Calculated properties

1. Rb₃PrBi₂Se₆ in C2/m: r²SCAN+rVV10 m*_DOS (electrons) 0.85 m_0, effective density of states at the conduction band edge at room temperature 2e+19 cm⁻³, energy offset of the second conduction band from the first 0.75 eV, hole effective mass m_p* 1.1 m_0, hole density-of-states effective mass 4.7 m_0, hole effective density of states (Nv) at room temperature 2.5e+20 cm⁻³
2. Ba₃P₂ in I-42d: r²SCAN+rVV10 Ba 5p orbital occupancy per atom 6.0, DOS-weighted average of E − E_VBM over occupied Ba 5p states -13.11 eV, P 3p orbital occupancy per atom 4.9, DOS-weighted average of E − E_VBM over occupied P 3p states -0.90 eV
3. LaY2Cu4Ge4 in Immm: r²SCAN bare conduction-electron plasma energy E_p 3.02 eV, minimum Drude plasma frequency over polarization directions 2.54 eV, first (lowest) plasmon energy 14.98 eV, solar absorptance of an opaque sample 52 %, visible light transmittance of a 10 nm film 24 %, spectral extent of optical hyperbolicity 0.00 eV
4. Cs₃(B₁₂H₁₂)At in R-3m: r²SCAN formation energy per atom -0.5 eV atom⁻¹
5. Na₂B₂S₇ in C2/c: r²SCAN energy spacing of the two uppermost valence bands 0.11 eV
6. C16H12FeO2Se in P-1: HSE06 calculated E_gap 2.7 eV
7. PuCl₃ in P6₃/m: r²SCAN net magnetic moment μ 1.2 μB per atom
8. Ca₂Pt₂Bi₃ in C2/m: r²SCAN+rVV10 density of states at the Fermi level with spin-orbit coupling 0.52 per eV per atom
9. TiF₃ in Cmmm: r²SCAN+U conduction-band effective mass 2.00 m_0
10. NiIr₄ in R-3m: r²SCAN average spin moment m_s per Ni site including the moments it induces 0.84 Bohr magnetons
11. Mg2WMoO6 in P21/c: HSE06 calculated smallest valence-to-conduction band separation at the same k-point 1.42 eV
12. LaNiCuSi₂ in I-4m2: r²SCAN wavelength of the dip in reflectivity 520 nm, R at the reflectance dip 41 %
13. Zr₂CoSi in Amm2: r²SCAN worst-axis ρ_0λ 31.9 ×10⁻¹⁶ Ω m²
14. CdBeS2 in Pna21: HSE06 calculated smallest valence-to-conduction band separation at the same k-point 3.60 eV, calculated E_g (with SOC) 3.59 eV
15. La₂AgZn₁₆ in R3m: r²SCAN σ_abs/V for a small spherical nanoparticle in water at λ = 400–700 nm 12 μm²/μm³, σ_abs/V for a small spherical nanoparticle in water at λ = 700–1350 nm 3.8 μm²/μm³
16. ScMg₂Pt₃ in P4/mmm: r²SCAN imaginary part of the interband dielectric function at 0.5 eV 55, imaginary part of the interband dielectric function at 0.75 eV 42, imaginary part of the interband dielectric function at 1 eV 26, imaginary part of the interband dielectric function at 1.25 eV 23, imaginary part of the interband dielectric function at 1.5 eV 26, imaginary part of the interband dielectric function at 2 eV 15
17. Ba₂Sb₂O₂Se₃ in C2/m: r²SCAN+rVV10 m*_DOS (electrons) 2.2 m_0, effective density of states at the conduction band edge at room temperature 8e+19 cm⁻³, energy offset of the second conduction band from the first 0.62 eV, hole effective mass m_p* 0.52 m_0, hole density-of-states effective mass 0.76 m_0, hole effective density of states (Nv) at room temperature 1.7e+19 cm⁻³
18. Hf₂TiNi₃PdAs₄ in Pm: r²SCAN Hf 5d PDOS at E_F (states/eV/Hf atom) 0.18, Ti 3d PDOS at E_F (states/eV/Ti atom) 0.33, Ni 3d PDOS at E_F (states/eV/Ni atom) 0.13, Pd 4d PDOS at E_F (states/eV/Pd atom) 0.068, As 4s PDOS at E_F (states/eV/As atom) 0.004, As 4p PDOS at E_F (states/eV/As atom) 0.059
19. Mg₂MnO₄ in Cmmm: r²SCAN+U electron m* (∥ c) 1.0 m_0, electron m* (∥ a) 2.1 m_0, m_e* along b 11 m_0
20. Rb2LiPbCl5 in Cmc21: r²SCAN+rVV10 hull distance 22 meV atom⁻¹, cohesive energy of the solid 3.41 eV atom⁻¹, density ρ 3.59 g/cm³, formation energy with SOC -1.937 eV atom⁻¹
21. C₁₂H₂₂Br₂MgN₁₀O₆ in P-1: r²SCAN+rVV10 NN Mg–O separation 2.06 Å, NN H–Br separation 2.23 Å
22. Sr2ScHfO6 in C2/m: r²SCAN magnitude of C_Q(Sc) 3.83 MHz, maximum scandium nuclear quadrupole resonance (NQR) frequency 0.820 MHz, V_zz(Hf) -4.15 ×10²¹ V/m², electric field gradient asymmetry η at the hafnium nucleus 0.29, magnitude of C_Q(Hf) 338 MHz, maximum hafnium nuclear quadrupole resonance (NQR) frequency 71.7 MHz
23. C₁₂H₅Cl₅ in P-1: HSE06 calculated E_gap 4.4 eV
24. RbLi₂TeCl in I4mm: HSE06 calculated smallest valence-to-conduction band separation at the same k-point 3.23 eV, calculated E_g (with SOC) 2.95 eV, calculated lowest direct energy gap with spin–orbit effects 2.98 eV